DFT results

Ti3WC4 [P6_3mc] was studied in r2SCAN meta-GGA, where its net magnetic moment equals 0.0 μB per atom. Within r2SCAN meta-GGA, VNi4Cu2Pb (001) [I-4m2] (no spin) is found to have a surface energy of 0.3 J/m². GdInTeO6 [P321] was studied in a learned potential, on slabs that it relaxed and DFT didn't, where its mean surface energy of the equilibrium shape, from slabs that a learned potential relaxed and DFT didn't equals 1.46 J/m², its share of the equilibrium shape on its main form of face, from slabs that a learned potential relaxed and DFT didn't equals 49 %, its flatness of the equilibrium shape, from slabs that a learned potential relaxed and DFT didn't equals 1.01, its elongation of the equilibrium shape, from slabs that a learned potential relaxed and DFT didn't equals 1 and its sphericity of the equilibrium shape, from slabs that a learned potential relaxed and DFT didn't equals 0.95. KCr2Te4 [R-3m] was studied in r2SCAN+rVV10, where its formation energy equals -0.6 eV per atom. Hf2Zr2Hg2C3 [R-3m] was studied in r2SCAN meta-GGA, where its volume equals 16 Å³ per atom. CeYAl2O6 [R32] was studied in r2SCAN+U, where its density equals 6.02 g/cm³ and its energy above competing phases equals 28 meV/atom. Within r2SCAN meta-GGA, Pt3Au [R-3m] is found to have a bulk modulus of 238 GPa. Ta2O3 [P4/mmm] was studied in r2SCAN meta-GGA, where its mean surface energy of the equilibrium shape equals 0.96 J/m², its share of the equilibrium shape on its main form of face equals 44 %, its flatness of the equilibrium shape equals 1.46, its elongation of the equilibrium shape equals 1, its sphericity of the equilibrium shape equals 0.83 and its formation energy of a 5 nm particle equals -2.416 eV per atom. Y5Ru3 [P6_3/mcm] was studied in r2SCAN meta-GGA, where its bulk modulus equals 82 GPa. ScZr3C2 [R-3m] was studied in r2SCAN meta-GGA, where its bulk modulus equals 115 GPa. Cs2Sb2As4Te [P-1] was studied in r2SCAN+rVV10, where its density equals 4.43 g/cm³, its energy above competing phases equals 99 meV/atom and its cohesive energy equals 2.78 eV/atom. Zn4GeS6 [I-42d] was studied in HSE06 hybrid DFT, where its theoretical band gap equals 3.2 eV.